- HfSiO4 (I41/amd), interstitial N, in the lowest form on its migration path: DFT-HSE06 (remark: not checked against measurements) lowest principal value of the elastic dipole (positive if it expands the crystal) (charge +3, Fermi level at the valence band top) 2.1 eV, middle principal value of the elastic dipole (positive if it expands the crystal) (charge +3, Fermi level at the valence band top) 14.7 eV, highest principal value of the elastic dipole (positive if it expands the crystal) (charge +3, Fermi level at the valence band top) 20.8 eV
- α-Al2O3, complex formed by a zinc substitutional on aluminum and an interstitial copper atom, ground-state configuration in each charge state: DD-r2SCAN (remark: not checked against measurements) lowest principal value of the elastic dipole (positive if it expands the crystal) (charge 0) 25.6 eV, middle principal value of the elastic dipole (positive if it expands the crystal) (charge 0) 25.6 eV, highest principal value of the elastic dipole (positive if it expands the crystal) (charge 0) 28.0 eV
- wurtzite AlN (P63mc), Hf on Al's site next to Ti on Al's site, in its lowest form at each charge: DD-r2SCAN (remark: the spin is unsure; not checked against measurements) lowest principal value of the elastic dipole (positive if it expands the crystal) (charge -1, Fermi level at the valence band top) 14.5 eV, middle principal value of the elastic dipole (positive if it expands the crystal) (charge -1, Fermi level at the valence band top) 24.5 eV, highest principal value of the elastic dipole (positive if it expands the crystal) (charge -1, Fermi level at the valence band top) 31.1 eV
- rutile SnO2, interstitial palladium atom, in the lowest-lying minimum on its diffusion path: DFT-PBEsol (remark: not checked against measurements) lowest principal value of the elastic dipole (positive if it expands the crystal) (charge +2, Fermi level at the valence band top) 7.2 eV, middle principal value of the elastic dipole (positive if it expands the crystal) (charge +2, Fermi level at the valence band top) 15.3 eV, highest principal value of the elastic dipole (positive if it expands the crystal) (charge +2, Fermi level at the valence band top) 21.2 eV
- CaF2 (Fm-3m), interstitial tin atom, in the lowest-lying minimum on its diffusion path: DFT-r2SCAN (remark: depends on the cell's size; a rival form or path lies close; not checked against measurements) lowest principal value of the elastic dipole (positive if it expands the crystal) (charge +2, Fermi level at the valence band top) 16.0 eV, middle principal value of the elastic dipole (positive if it expands the crystal) (charge +2, Fermi level at the valence band top) 16.0 eV, highest principal value of the elastic dipole (positive if it expands the crystal) (charge +2, Fermi level at the valence band top) 18.2 eV
- bixbyite In2O3 (Ia-3), Mg on In's site next to N on O's site, in its lowest form at each charge: DD-r2SCAN (remark: the supercell may bias an open shell's anisotropy; not checked against measurements) lowest principal value of the elastic dipole (positive if it expands the crystal) (charge +2, Fermi level at the valence band top) 1.3 eV, middle principal value of the elastic dipole (positive if it expands the crystal) (charge +2, Fermi level at the valence band top) 5.2 eV, highest principal value of the elastic dipole (positive if it expands the crystal) (charge +2, Fermi level at the valence band top) 7.9 eV
- wurtzite ZnO (P63mc), complex formed by a sulfur substitutional on oxygen and an oxygen-site vacancy, in the lowest-lying minimum on its diffusion path: DFT-PBEsol (remark: a rival form or path lies close; not checked against measurements) lowest principal value of the elastic dipole (positive if it expands the crystal) (charge +2, Fermi level at the valence band top) 19.3 eV, middle principal value of the elastic dipole (positive if it expands the crystal) (charge +2, Fermi level at the valence band top) 24.2 eV, highest principal value of the elastic dipole (positive if it expands the crystal) (charge +2, Fermi level at the valence band top) 25.6 eV
- zircon (ZrSiO4), complex formed by a nitrogen substitutional on oxygen and an oxygen-site vacancy, in the lowest-lying minimum on its diffusion path: DFT-PBEsol (remark: a rival form or path lies close; not checked against measurements) lowest principal value of the elastic dipole (positive if it expands the crystal) (charge -1, Fermi level at the valence band top) -3.5 eV, middle principal value of the elastic dipole (positive if it expands the crystal) (charge -1, Fermi level at the valence band top) -0.1 eV, highest principal value of the elastic dipole (positive if it expands the crystal) (charge -1, Fermi level at the valence band top) 0.4 eV
- α-quartz SiO2 (P3221), N on O's site next to Zr on Si's site, in its lowest form at each charge: DFT-HSE06 (remark: the pair may not be bound; the supercell may bias an open shell's anisotropy; not checked against measurements) lowest principal value of the elastic dipole (positive if it expands the crystal) (charge 0) -0.5 eV, middle principal value of the elastic dipole (positive if it expands the crystal) (charge 0) 5.4 eV, highest principal value of the elastic dipole (positive if it expands the crystal) (charge 0) 11.3 eV
- zinc-blende GaP, complex formed by a magnesium substitutional on gallium and a gallium-site vacancy, ground-state configuration in each charge state: DFT-HSE06 (remark: the pair may not be bound; not checked against measurements) lowest principal value of the elastic dipole (positive if it expands the crystal) (charge -3, Fermi level at the valence band top) -10.6 eV, middle principal value of the elastic dipole (positive if it expands the crystal) (charge -3, Fermi level at the valence band top) -0.2 eV, highest principal value of the elastic dipole (positive if it expands the crystal) (charge -3, Fermi level at the valence band top) 0.0 eV
- C (Fd-3m), B on C's site next to interstitial C, in its lowest form at each charge: DFT-HSE06 lowest principal value of the elastic dipole (positive if it expands the crystal) (charge +1, Fermi level at the valence band top) 17.2 eV, middle principal value of the elastic dipole (positive if it expands the crystal) (charge +1, Fermi level at the valence band top) 27.6 eV, highest principal value of the elastic dipole (positive if it expands the crystal) (charge +1, Fermi level at the valence band top) 50.6 eV
- beta-Si3N4, complex formed by a carbon substitutional on silicon and a germanium substitutional on silicon, ground-state configuration in each charge state: DFT-HSE06 (remark: not checked against measurements) lowest principal value of the elastic dipole (positive if it expands the crystal) (charge -2, Fermi level at the valence band top) -1.7 eV, middle principal value of the elastic dipole (positive if it expands the crystal) (charge -2, Fermi level at the valence band top) -0.4 eV, highest principal value of the elastic dipole (positive if it expands the crystal) (charge -2, Fermi level at the valence band top) 14.7 eV